DFT results

When a nearest-neighbor C_{O}–Sn_{Si} pair in α-quartz SiO2 (charge -1, spin 1/2, about C1 symmetry, nucleus: O with 1 Si at 1.58 Å and 1 Sn at 1.96 Å, 3.31 Å from the atom with the most spin) is calculated with HSE06 hybrid DFT, the net p spin on the atom (in its PAW sphere) is 0.009 electrons.